Crystal  System  Theory  Remark  Result
a-InGaZnO$_{4}$ (low density, 5.24 g/cc)  In atom (bonded to 6 O at 2.13 to 2.35 Å), defect-free, quenched sample 7  r2SCAN with semicore states  such values missed their lab check, which had only other elements; a learned potential made the glass  quadrupole coupling C_Q of ¹¹⁵In -177 MHz
amorphous indium gallium zinc oxide with an atomic ratio of In:Ga:Zn = 4:1:1  In atom (bonded to 5 O; to 6 O without the defect; 2.82 Å from the defect) at interstitial H (charge +1; as a hydroxyl; nearest metals In at 2.6 Å, Zn at 2.6 Å, In at 2.7 Å, In at 2.8 Å and Ga at 3.2 Å)  r2SCAN meta-GGA  such values missed their lab check, which had only other elements; a learned potential made the glass  quadrupole coupling C_Q of ¹¹⁵In 222 MHz; field-gradient asymmetry η 0.81